Simulation summary

With BEEF-vdW, we obtain for a Zn atom occupying a Ga lattice site (Zn_Ga) in perovskite GaYO3 (on 1 of 8 sublattice sites) a cell spin magnetic moment of 1 Bohr magnetons and a largest local magnetic moment (spin contribution) of 0.153 Bohr magnetons.
Calculations on the (010) surface of InGaS2 [C2/c] (11.9 Å film) with LDA yield a calculated lowest direct band-gap energy E_dir of 0.562 eV.
Calculations on the (010) surface of FeCo [Cmme, orthorhombic] (4.0 Å slab) with LDA yield a calculated band gap of 0.0 eV. Experiment gives bulk FeCo (phase not stated) a band gap of 0 eV (metallic, no gap).
With AM05, we obtain for a Cr atom occupying a Nb lattice site (Cr_Nb) in NbAs2 [C2/m, monoclinic] (dopant: Cr, 10%) (remark: doubtful: the moment doesn't fit the electron count, so bands are partly filled on this k-mesh) a cell spin magnetic moment of 0.782 Bohr magnetons and a largest local magnetic moment (spin contribution) of 1.003 Bohr magnetons.